First-principles data

LDA (VWN) predicts that wurtzite InSb (P = 1 GPa) (remark: doubtful: it includes the strain energy of another functional's geometry) has an enthalpy relative to the rock-salt phase of -27.37 meV atom⁻¹.